{"formula": "cupric molybdate-III", "sg": "P1̄, #2", "xc": "r2SCAN+U", "largest site-resolved magnetic moment [μ_B]": 0.72, "saturation magnetization [T]": 0.00, "energy advantage of parallel spin alignment over the best alternative arrangement [meV per magnetic atom]": -12}
{"formula": "tantalum molybdenum boride TaMoB₂", "sg": "Amm2, #38", "xc": "a learned potential, Reuss's bound at 300 K, on a structure that the potential relaxed and DFT didn't", "MLFF Reuss bound on the bulk modulus at T = 300 K [GPa]": 299.0}